Simulation summary

We ran rSCAN on In₂GaAlO₆ (P6̄m2, no. 187) ((112̄0) biaxial strain, ε_∥ = +2%, ε_⊥ = 0) and found that its CBM effective mass is 0.24 mₑ.

When Pb₂TiSnO₆ (Pmm2, no. 25) is calculated with GGA-PBE, the CBM effective mass is 0.60 mₑ.

When Rb₂N₂O₃Se₂S (Pm, no. 6) ((001) biaxial strain, ε_∥ = +1.6%, ε_⊥ = 0) is calculated with GGA-PBE (remark: doubtful), the CBM effective mass is 1.33 mₑ.

We ran LDA on Mg2Zn4S3Te3 (P3m1) and found that its CBM effective mass is 0.19 mₑ.

We ran GGA-PBE on alpha-Zr₂N₂S and found that its CBM effective mass is 0.43 mₑ.

When K₂Zn₆O₇ (P4₂/mnm, no. 136) (under biaxial strain of +1.5% in the (100) plane) is calculated with r²SCAN, the CBM effective mass is 0.26 mₑ.

When GaB3N2P2 (Pmm2) (at 8 GPa) is calculated with GLLB-SC, the CBM effective mass is 0.42 mₑ.

We ran GGA-PBEsol on Ga₃Al₃Sb₃Bi₂As (Cm, no. 8) (at 3 GPa) (remark: doubtful: the gap is so narrow that the bands may be inverted) and found that its CBM effective mass is 0.02 mₑ.

When Li₂TaNbS₆ (R3, no. 146) is calculated with GGA-PBE, the CBM effective mass is 0.54 mₑ.

When Ga₂Al₂PAs₃ (P4̄m2, no. 115) (under biaxial strain of -1% in the (001) plane) is calculated with LDA, the CBM effective mass is 0.10 mₑ.

We ran GGA-PBE on CdZn₃O₄ (Amm2, no. 38) (under biaxial strain of +1% in the (001) plane) (remark: doubtful: the gap is so narrow that the bands may be inverted) and found that its CBM effective mass is 0.06 mₑ.

We ran r2SCAN+rVV10 on HfPtSe₄ (P2/m, no. 10) (remark: doubtful: the gap is so narrow that the bands may be inverted) and found that its CBM effective mass is 0.34 mₑ.